{"compound": "CaAl2O4", "space_group": "P21/m", "system": "-0.8% biaxial strain in the (001) plane", "method": "HSE06+BSE", "n(589 nm) with excitonic effects": 1.835, "measured": "unstrained CaAl2O4 (P21/c): refractive index 1.643 (at 589 nm, single value)"}
{"compound": "Ag2PbS2Te", "space_group": "Imm2", "method": "PBEsol", "θD^el [K]": 151.3}
{"compound": "ZnPbSSe", "space_group": "P6̄m2, No. 187", "method": "rVV10", "remark": "without LO-TO splitting", "highest Γ-point phonon frequency [cm^-1]": 230}
{"compound": "LiInTe₂", "space_group": "P3̄m1, No. 164", "system": "-0.75% uniaxial strain along [11-20]", "method": "HSE06", "a-axis length [Å]": 4.234, "lattice parameter c [Å]": 6.952, "D_calc [g/cm^3]": 5.833, "mean nearest-neighbour distance [Å]": 2.980, "minimum first-shell distance around Li [Å]": 3.007, "longest Li bond length in the first coordination shell [Å]": 3.016, "measured": "unstrained LiInTe2 (tetragonal, I-42d): density 4.87 g/cm³"}